Calculated properties

Zn(C2H5)2 adsorbed on Mo(110) precovered with 5.3 Br per nm², 1.12 nm² cell
functional: optB88-vdW//rev-vdW-DF2
remark: the same calculation in rev-vdW-DF2 missed its lab check on clean surfaces; the layer rearranges into a higher form than its reference, and a lower one may exist
adsorption energy ΔE_ads (exothermic negative): -1.20 eV

interstitial oxygen near the 4H-SiC(11-20)/SiO2 interface, 0.8 Å into the amorphous SiO2 from interface 1, bonded to 2 Si at charge 0, bonded to 2 Si at charge -2
functional: HISS
remark: one site in one model; includes a wider rearrangement of the stack; its rebonding leaves an atom further out short of a bond; the defect moves or rebonds away from this site; not converged with the cell's size; its depth differs with its charge; the same calculation in HSE06 missed its lab check
effective Hubbard correlation energy U of the defect at charge -1: -0.07 eV

clean Ta(110), surface Ta atom (bonded to 10 Ta, and to O and C of the adsorbate; 0.1 Å above the adsorbate-free surface's top heavy atom; one of 5 alike) beside reacted W(CO)6 (split into C5O5W (on Ta) and CO (on Ta)), coverage 0.81 per nm²
functional: r2SCAN+rVV10
remark: other products may be lower
shortest Ta–Ta bond: 2.81 Å
longest Ta-Ta bond distance: 3.38 Å
d(Ta–O_ads): 2.22 Å
d(Ta–C_ads): 2.37 Å

gallium(III) nitride, silicon–calcium defect pair (Si_Ga–Ca_Ga), in its lowest form at each charge
functional: hybrid DFT (HSE06)
remark: not checked against measurements
thermodynamic transition level ε(+1/0) relative to the valence band maximum at a hydrostatic volumetric strain of -1.5%: 0.213 eV
thermodynamic transition level ε(+1/0) relative to the valence band maximum at a hydrostatic volumetric strain of +1.5%: 0.230 eV
defect level E(+1/0) − E_v, (001) biaxial strain of -2%: 0.156 eV
defect level E(+1/0) − E_v, (001) biaxial strain of +2%: 0.146 eV
CTL (+1/0) from the valence band edge at -1% strain, [100] uniaxial loading, most favourable orientation: 0.179 eV
CTL (+1/0) from the valence band edge at +1% strain, [100] uniaxial loading, most favourable orientation: 0.197 eV

adsorbate-free RuAl(110), ordered monolayer of the phosphonic acid C6H6F9O3P (R-PO(OH)2 → RPO3H* + ½ H2, R = 1H,1H,2H,2H-perfluorohexyl), 3.19 molecules per nm², 2 per cell
functional: r2SCAN+rVV10 on rev-vdW-DF2 geometries
remark: not checked against measurements; r2SCAN+rVV10's magnetism here may be an artefact
monolayer formation energy per molecule from the uncoated substrate and the vapor (negative values favorable): -2.53 eV
work function of the unfunctionalized surface: 4.82 eV

La-doped polar orthorhombic Hf0.5Zr0.5O2 (Pca2₁) with La on 12.5% of cation sites and charge-compensating vacancies on 3.12% of O sites, (111) film at +2% biaxial strain, one quasi-random Hf14Zr14La4O62 cell, uniform polarization reversal with oxygen crossing the cation planes, through Pbcm
functional: r2SCAN+rVV10
remark: this method missed its lab check; the polar phase is strongly distorted; includes an atom's hop to another site; real films switch at far lower fields
forward intrinsic coercive field (maximum-slope estimate from the switching path): 15.7 MV/cm
intrinsic coercive field for backward switching, from the steepest slope of the energy path: 28.6 MV/cm

gallium(III) arsenide, silicon–oxygen defect pair (Si_Ga–O_As), charge -1, spin 1/2, about Cs symmetry
functional: r2SCAN on HSE06 geometries
remark: this charge is never the stable one
sum of As atomic spin populations: 0.40 electrons
sum of Ga atomic spin populations: 0.57 electrons
sum of O atomic spin populations: 0.03 electrons
sum of Si atomic spin populations: 0.00 electrons

ordered In0.25Al0.75P (#215), potassium substitutional on indium (K_In), an ordered alloy
functional: DD-RSH-CAM
E(-1/-2) - E_VBM: 1.52 eV
E_CBM - E(-1/-2): 1.03 eV

clean Co(0001), N atom (bonded to 2 C and Si; one of 3 alike) of intact adsorbed SiH(NMe2)3, coverage 1.19 per nm²
functional: r2SCAN ΔSCF on r2SCAN+rVV10 geometries
remark: its lab check passed, but had no case like this; at best metastable, as a reacted form is lower; the hole is probably overscreened in this small cell
E_B(N 1s) (E_F = 0, calibrated to one experimental line): 398.90 eV

4H-silicon carbide (#186), hydrogen–gallium defect pair (H_i–Ga_Si), in its lowest form at each charge
functional: hybrid DFT (HSE06)
remark: it may have changed its form; not checked against measurements
strain-induced shift in formation energy under +2% in-plane biaxial strain on (001), charge state q = 0: -397 meV

densified SiO2 glass, reaction Si-O + H2 → Si-H + H-O of one molecule with one Si-O bond, at one 1.65 Å bond picked for a low product, with the attacked Si bonded to 4 O, and the leaving O to 2 Si at an angle of 124° to the bond, at the transition state
functional: r2SCAN+rVV10
remark: the glass is a bond-switching model
imaginary vibrational frequency with the remaining glass atoms frozen: 1041 cm⁻¹
distance between the attacked Si and the leaving O: 1.96 Å
Si(attacked)–H(attacking, from the molecule) distance: 1.67 Å
H–H separation between the attacking and transferring atoms of the molecule: 0.97 Å
distance between the leaving O and the transferred H: 1.24 Å

carbon (#227), hydrogen–tin defect pair (H_i–Sn_C), in its lowest form at each charge
functional: DFT (r2SCAN)
relaxation volume ΔV_rel of the +1 charge state, Fermi energy at the valence band edge: 19.3 Å³
defect relaxation volume in charge state +1 at E_F = E_CBM: 20.2 Å³
gradient of formation energy against tensile biaxial strain, (001) plane, charge +1, p-type limit (E_F at VBM): -972 meV/%
strain derivative of the defect formation energy for uniaxial stress along [110] (tensile strain positive), charge state +1, E_F at the VBM, minimum over defect orientations: -537 meV/%
maximum strain derivative of the defect formation energy over orientations, uniaxial tension along [110], charge state +1, Fermi level at the VBM: -422 meV/%